| formula | space group | case | theory | remark | result |
|---|---|---|---|---|---|
| InGaZnO4 (amorphous) | - | O atom (of a hydroxyl; neighbours Zn at 1.98 Å (which has 5 O), Zn at 2.14 Å (5 O), In at 2.36 Å (6 O); H at 0.967 Å; 0.97 Å from the defect) at interstitial H (charge -1; as a hydroxyl; nearest metals Zn at 2.5 Å, Zn at 2.5 Å, Ga at 2.7 Å, In at 2.9 Å and Ga at 3.0 Å) | r2SCAN | not checked against measurements; a learned potential made the glass; it may ionize in a larger cell; metals trap two of the electrons, and in HSE06 such forms are almost never as stable as charge +1; without the cell's charged background, about 0.2 eV higher per unit of positive charge; with the core hole its sign may differ | ΔEB(O 1s, initial state) with respect to the pristine-film O average 0.41 eV; initial-state O 1s core-level binding energy shift relative to the same atom in the defect-free structure 0.98 eV |
| F_i in a-In-Zn-O (In:Zn = 1:5) | - | site of a threefold-coordinated fluoride anion at charge -1, F–Zn distances of 2.06, 2.07 and 2.08 Å, Fermi energy at the conduction band edge, with respect to ½F2 | HISS | a learned potential made the glass; not checked against measurements; one site in one model | ΔEf (charge -1) -4.06 eV |
| ZB GaN containing 25% magnesium and 25% silicon (cation basis) | - | σ = 0, single SQS configuration, Ga24Mg12Si12N48 | PBEsol | not checked against measurements | a-axis lattice parameter 4.459 Å |
| adsorbed O atom on O-precovered Mo(110), precoverage 10.7 × 10¹⁴ cm⁻² | - | supercell area of 1.12 nm² | RPBE//rev-vdW-DF2 | the same calculation in rev-vdW-DF2 missed its lab check on clean surfaces; the layer has a lower arrangement that the search missed | energy of formation from H2O(g) and H2(g) -0.90 eV; ΔΔE_ads vs. clean surface (positive = weaker binding) 0.51 eV |
| Si | - | B interstitial, at the global minimum of its migration energy profile | r2SCAN | this method missed its lab check | min eig(Pij), elastic dipole tensor, q = -1, EF − E_VBM = 0 (positive for expansion) -7.2 eV; middle of the three eigenvalues of the elastic dipole P, charge state q = -1, Fermi level pinned at the VBM, P > 0 for expansion -6.4 eV; largest elastic dipole eigenvalue at charge -1, Fermi energy at the valence-band maximum (positive if the lattice expands) 14.8 eV |
| am-SiO2 with a surface OH concentration of 4.1 per nm² | - | C atom (in C16H41HfN4; bonded to 2 H, N and C; C-N 1.49 Å, C-C 1.51 Å; one of 3 alike) of reacted Hf(NEt2)4 (turned into C16H41HfN4 (with H from the slab, on O)), θ = 0.34 nm⁻² | HSE06 ΔSCF on r²SCAN+rVV10 geometries | not checked against measurements; one small patch, and a learned potential made the glass; the surface is metastable, as it has a lower form; other products may be lower | core-level C 1s binding-energy shift (relative to C bonded to 2 H, N and C in gaseous Hf(NEt2)4) 0.88 eV |
| ScI(OH) + I⁺ + 2e⁻ channel in the electron ionization of gas-phase ScI2(OH) | - | - | B2GP-PLYP-D3(BJ)//ωB97X-D3(BJ) | not checked against measurements; includes a large, rough spin-orbit shift | thermochemical reaction threshold ΔE(0 K) 14.13 eV |
| Lu2Pd2In | P4/mbm, no. 127 | DFT-r2SCAN optimised crystal structure | PBEsol + Boltzmann transport with a constant mean free path | the same calculation in r2SCAN missed its lab check | Hall carrier density at 295 K from the absolute value of the average Hall coefficient 10.5 ×10²² cm⁻³; Hall mobility μH at 295 K per nanometer of mean free path 0.328 cm²/Vs |
| amorphous Si3N4 with 4.3×10¹⁴ cm⁻² NH2 and 4.3×10¹⁴ cm⁻² NH | - | HfCl4 adsorbed on a full inhibitor layer of pivalic acid (bound by tBuCOOH + NH2* → C5H9O2* + NH3; 3.4 per nm²), surface cell area 1.16 nm² | r²SCAN+rVV10 | one patch of a glass that a learned potential made; the slab has a lower form | shortest distance from the molecule's Hf to an inhibitor's H 3.00 Å; h(Hf) of the precursor above the uppermost heavy atom of the unperturbed layer 2.2 Å; Bader net charge of the adsorbate 0.00 e |
| monoclinic HfO2 | P21/c | Os on Hf's site, net spin 0 μB at charge -2 and 1 μB at charge -3 | DD-r²SCAN | a lower electronic state was found; one charge is never the lowest (negative U); one vibration describes it poorly; from an extrapolated curve; such values missed their lab check | Huang–Rhys factor in charge state -3, starting from the geometry of charge state -2 140 |
| clean Ru(0001) surface after uptake of 23.8 F atoms/nm² | - | removal of one surface atom as RuF5(g), 0.76 nm² supercell | r²SCAN+rVV10 | not checked against measurements; a rebuilt layer, which a real surface needn't reach; an upper bound | E_removal (easiest site found, any ligands from the surface) 2.61 eV |
| WCl3 | R-3, no. 148 | - | optB88-vdW//rev-vdW-DF2 | not checked against measurements; has imaginary modes; open d shells are described poorly without a U | formation free energy at 200 °C including harmonic vibrational contributions, with solid W and Cl2 gas at 1 bar as reference states -0.722 eV/atom; formation free energy at 300 °C including harmonic vibrational contributions, with solid W and Cl2 gas at 1 bar as reference states -0.664 eV/atom; formation free energy at 400 °C including harmonic vibrational contributions, with solid W and Cl2 gas at 1 bar as reference states -0.607 eV/atom |
| the gas-phase dissociative electron attachment e⁻ + RhHCl2 → RhHCl⁻ + Cl | - | - | PBE0-D3(BJ)//ωB97X-D3(BJ) | not checked against measurements; a ground state's spin is unsure | thermochemical reaction threshold ΔE(0 K) 0.86 eV |
| H2_i molecule in a-In-Ga-Zn-O at an In:Ga:Zn atomic ratio of 2:1:2 | - | relative to H2 in the gas phase, for EF at the conduction band minimum | HSE06 (relaxed in HSE06) | a learned potential made the glass; not checked against measurements | standard deviation of the formation energy of intact H2 over void-adjacent sites in charge state 0 0.12 eV |
| elementary step *SiH2F2 → *SiH2F + *F on the Si/Ti-terminated (131) facet of TiSi2 (C54 structure, a < b < c) | - | - | rev-vdW-DF2 | this method missed its lab check | intrinsic activation energy of the surface step, from the adsorbed reactant 0.12 eV; ETS relative to the gas-phase reactant -1.14 eV |
| (0001)-oriented GaN with an otherwise H-terminated surface and one Si in place of the nearest top atom of the same kind that is not bound to the reacting site | - | reaction CH3* + H* → CH4(g) (recombinative desorption) at two neighbouring top atoms (Ga-CH3 and Ga-H), fractional H surface coverage 0.75, slab supercell with 1.05 nm² surface area per side | RPBE//r²SCAN+rVV10 | not checked against measurements; includes a rearrangement after desorption; its electronic state is in doubt | E_des of the gaseous product -0.55 eV |
| HNMe2 adsorbed on 4H-SiC(0001), with one H on each top Si atom | - | non-dissociative adsorption, θ = 1.02 nm⁻² | rev-vdW-DF2//r²SCAN+rVV10 | not checked against measurements | adsorption energy E_ads (negative = exothermic) -0.24 eV |
| SiH3I(a) → SiH2I(a) + H(a) on CoSi(100)-Co/Si | - | - | rev-vdW-DF2 | not checked against measurements | reaction energy for separately adsorbed reactants and products -0.26 eV |
| bare Cu(111) | - | reaction [C6H13S]* + Ru(tmm)(CO)3 → [C6H13S]Ru(tmm)(CO)2* + CO (Ru(tmm)(CO)3 = tricarbonyl(trimethylenemethane)ruthenium) at a full inhibitor layer of hexanethiol (bound by HexSH → C6H13S* + ½ H2; 6.1 per nm²), less one molecule per cell,, 1.48 nm² cell, gas at 10 Pa | transition-state theory on optB88-vdW//r²SCAN+rVV10 | not checked against measurements; a structure isn't fully relaxed; from a constrained structure, not a true saddle; the final products' energy is unknown; with estimated vibrations | log10 of the net rate per site in s⁻¹ at 150 °C, for this reaction in the absence of competing ones -33.8; log10 of the net rate per site in s⁻¹ at 250 °C, for this reaction in the absence of competing ones -27.5; log10 of the net rate per site in s⁻¹ at 350 °C, for this reaction in the absence of competing ones -23.1 |
| substitutional Bi on the Te site in freestanding 2H-MoTe2 monolayer | - | - | HSE06 | a lower bound, as the guest's own compounds aren't counted; not checked against measurements | formation enthalpy of the neutral defect in the Mo-rich limit, with the Bi chemical potential set by solid Bi 1.09 eV; formation enthalpy of the neutral defect in the Te-rich limit, with the Bi chemical potential set by solid Bi 1.59 eV |
| gas-phase reaction SbMe2(SMe) → SbMe2 + SMe | - | - | ωB97M(2)//PBE0-D3(BJ) | not checked against measurements | bond dissociation enthalpy (BDE) at 298 K 251.7 kJ mol⁻¹ |
| regular gallium-oxygen bond near the interface of amorphous HfO2 on amorphous InGaZnO4 | - | 1.4 Å into the amorphous InGaZnO4 from interface 1, total charge 0, reaction: among the atoms of Ga-O + HF, a step that breaks Ga-O, In-O, In-O, In-O, In-F, In-O, In-O, Zn-O, Zn-O, O-Hf, O-Hf and Hf-O and forms Ga-F, Ga-O, Ga-O, Ga-O, In-O, In-O, In-O, In-O, Zn-O, O-Hf, Hf-O, Hf-O and Hf-H | r2SCAN | one path at one site in one model; a more direct path may be much lower; may include a change elsewhere in the stack; only H's modes are counted, with one too many at the saddle; not checked against measurements | zero-point energy contribution to the forward reaction barrier for hydrogen (¹H) -0.004 eV; ZPE(TS) − ZPE(initial state), D isotope -0.003 eV; ZPVE correction to the reverse reaction barrier with H 0.005 eV; zero-point shift of the backward barrier, ²H 0.003 eV; change in reaction energy due to zero-point energy, for hydrogen -0.009 eV; ZPE correction to the reaction energy (D) -0.007 eV |
| Si(nPr)(OMe)3 adsorbed on TiN(111), with a full layer of NH in the places of the next N | - | non-dissociative adsorption, θ = 0.68 nm⁻² | r²SCAN+rVV10 | an idealized termination | net QTAIM charge of the adsorbate -0.02 e; adsorbate-induced work function change -0.27 eV |
| the gas-phase reaction SiCl3CH3 → SiCl2CH3 + Cl | - | - | RPBE//PBE0-D3(BJ) | not checked against measurements | reaction enthalpy ΔrH at T = 298 K 420.6 kJ mol⁻¹ |
| the reaction Al(C2H5)3* → Al(C2H5)2* + C2H5* on Al-terminated θ-CuAl2(001) precovered with 2.2 acac per nm² | - | 1.83 nm² cell, acac: acetylacetonate | harmonic transition-state theory on optB88-vdW//rev-vdW-DF2 | the same calculation in rev-vdW-DF2 missed its lab check on clean surfaces' barriers; the surface itself rearranges; the layer rearranges into a higher form than its reference, and a lower one may exist; the layer has a lower arrangement that the search missed; only an estimate, as no saddle converged; may be too fast, as any rise to the separated fragments isn't counted | log10(k1/s⁻¹), forward step, T = 200 °C 5.4; log10(k1/s⁻¹), forward step, T = 300 °C 6.4; log10(k1/s⁻¹), forward step, T = 400 °C 7.1 |
| the aqueous cleavage of the Si-O bond of Si(OH)3-OSi(OH)3 (a cluster model of SiO2) by F⁻ | - | 1 further explicit water, etchant at 1 mol/L, associative path | ωB97M-V/SMD//B3LYP-D4 | this method missed its lab check; with so few waters the separated reactants lie too high, so the etchant seems too reactive | ΔG‡ at 25 °C (maximum rise in G from the reactants or any prior minimum) 47.4 kJ mol⁻¹; log₁₀(k_TST/s⁻¹) per bond (25 °C, [etchant] = 1 M) 4.5 |
| MoCl5 adsorbed at the bare (0001) face of α-Al2O3 | - | non-dissociative adsorption, θ = 0.73 nm⁻² | ωB97M-V//r²SCAN+rVV10 | not checked against measurements; partly dissociated, with a bond stretched by over 18%; at best metastable, as a reacted form is lower in r2SCAN+rVV10; a bond of the surface opens | adsorption energy E_ads (negative = exothermic) -3.20 eV |